V_Ru (q = 0) in Al₂RhRu (Fm-3m) (32 atoms per supercell, pure elements as reference) was studied in AM05 (remark: doubtful: it includes the strain energy of another functional's geometry), where its ΔE_f equals 1.60 eV. Within r2SCAN, As_Fe in FeCo₂Si (Fm-3m) (1-in-8 replacement) is found to have a N(E) within ~0.4 eV of E_F of 0.406 states/eV per atom, a spin polarization around the Fermi energy of -28.13 %, a total spin moment per cell of 44.88 Bohr magnetons and a largest local spin magnetic moment μ_spin of 3.160 Bohr magnetons. Y₅LaAs₆ (C2/m) was studied in r2SCAN, where its mean bond length at the As site for 6-fold coordination equals 2.946 angstrom. V_Rh (q = 0) in PtRh₂ (I4/mmm) (simulation box of 27 atoms) was studied in HSE06, where its N(E) within ~0.4 eV of E_F equals 0.943 states/eV per atom. Within DSH, a neutral Y vacancy in YAgHfS4 (Imma) (28-atom cell) (remark: doubtful: the moment doesn't fit the electron count, so bands are partly filled on this k-mesh) is found to have a computed width of the largest electronic gap close to E_F of 1.258 eV, a computed highest occupied to lowest unoccupied eigenvalue gap of 0.000 eV, a total spin moment per cell of 1.998 Bohr magnetons and a largest local spin magnetic moment μ_spin of 0.218 Bohr magnetons. Within TPSS, Ge₂Si₃ (I-4m2) is found to have a computed width of the largest electronic gap close to E_F of 0.485 eV and a computed highest occupied to lowest unoccupied eigenvalue gap of 0.485 eV. a CuRuSr₂O₆(100) slab (I4/m) (film 7.9 angstroms in thickness) was studied in PBEsol, where its work function φ equals 5.01 eV. In_Al (q = 0) in AlGa₂InSb₄ (P-4m2) (32 atoms per supercell, pure elements as reference) was studied in r2SCAN+rVV10, where its ΔE_f equals 0.13 eV. Within PBEsol, In₄Ag₂Au (P-1) is found to have a N(E) within ~0.4 eV of E_F of 0.379 states/eV per atom. Ge_Ag (q = 0) in Ag₂CaGe₂ (I4/mmm) (25 atoms per supercell, pure elements as reference) was studied in rSCAN (remark: doubtful: it includes the strain energy of another functional's geometry), where its ΔE_f equals 0.35 eV. Mg₃CaBa₂ (P4/mmm) was studied in LDA, where its N(E) within ~0.4 eV of E_F equals 0.843 states/eV per atom. Within r2SCAN+D3(BJ), a neutral S vacancy (site 3 of 3) in NbPtS3Se (Pm) (24-atom cell) is found to have a N(E) within ~0.4 eV of E_F of 0.179 states/eV per atom. Hᵢ (q = 0) in SnGaMg₁₄ (Amm2) (32 atoms per supercell, pure elements as reference) was studied in PBEsol, where its ΔE_f equals 0.21 eV. Within r2SCAN, CuPtBa₂ (R3m) is found to have a unit-cell parameter a of 4.499 angstrom and a unit-cell parameter c of 25.28 angstrom. Within HSE06, Ba₂GeBi₂ (C2/m) is found to have a computed E_gap of 0.00 eV. Within LDA, Nb_Pb (6-fold site) in tetragonal lead(II,IV) oxide (1-in-12 replacement) is found to have a computed highest occupied to lowest unoccupied eigenvalue gap of 0.000 eV. In4P3Sb (R3m) was studied in PBEsol, where its average volume per atom equals 27.5 A^3/atom. Within HSE06, Zr substituting for Hf in HfTi5C3 (C2/m) (1 in 4) is found to have a N(E) within ~0.4 eV of E_F of 0.433 states/eV per atom. an Ag₄AuPd(010) slab (C2/m) (film 8.1 angstroms in thickness) was studied in PBEsol, where its N(E) within ~0.2 eV of E_F equals 0.279 states/eV per atom. Within MACE-MPA-0 (machine-learned potential), a titanium(II) sulfide(11-20) slab (P6₃/mmc) (film 11.2 angstroms in thickness) is found to have a surface formation energy of 1.13 J/m2. Within PBEsol, a Hg₂U(11-20) slab (P6/mmm) (film 7.6 angstroms in thickness) is found to have a magnetic moment of 1.09 μ_B/atom. Within PBEsol, a (010) film of Sc3As2S (about 8 Å thick, with La for the outermost Sc) is found to have a N(E) within ~0.2 eV of E_F of 0.467 states/eV per atom. Within r2SCAN, a Ni₂Co₂Fe(11-20) slab (R3m) (film 7.4 angstroms in thickness) is found to have a N(E) within ~0.2 eV of E_F of 0.826 states/eV per atom, a spin polarization around the Fermi energy of -65.41 % and a largest local spin magnetic moment μ_spin of 3.257 Bohr magnetons. LaScNi2Sn2 (P-3m1) was studied in r2SCAN, where its average volume per atom equals 20.9 A^3/atom. Within r2SCAN+rVV10, the (001) surface of La3Ni2Si3 (Cmcm) (7.6 Å film) is found to have a N(E) within ~0.2 eV of E_F of 1.245 states/eV per atom. Within HISS, La2PdSb2 (P63mc) (remark: doubtful) is found to have a N(E) within ~0.4 eV of E_F of 0.126 states/eV per atom. Within PBEsol, B substituting for Ge in thortveitite-type Sc2Ge2O7 (C2/m) (1 in 6) is found to have a unit-cell parameter a of 6.405 angstrom, a cell parameter along the b axis of 8.698 angstrom, a unit-cell parameter c of 4.855 angstrom, an average distance from the dopant site to its 4 nearest neighbors of 1.494 angstrom and a ΔV/V (per-atom volumes) of -3.264 %. Within r2SCAN, Al₄NiRh₂ (R-3m) is found to have a N(E) within ~0.4 eV of E_F of 0.305 states/eV per atom. Within LDA, an AlZnNi₄Zr₂(10-10) slab (P-3m1) (film 10.5 angstroms in thickness) is found to have a computed E_gap of 0.00 eV. Within r2SCAN, Ga_Si in AuPdSrSi₂ (I-4m2) (1-in-10 replacement) is found to have a N(E) within ~0.4 eV of E_F of 0.420 states/eV per atom. Within PBEsol, Sr_Ca (q = 0) in CaSrNI (R3m) (28 atoms per supercell, pure elements as reference) is found to have a ΔE_f of 0.20 eV. Within MACE-MPA-0 (machine-learned potential), MgYScPd3 (I4/mmm) is found to have a heat of formation of -0.83 eV atom⁻¹.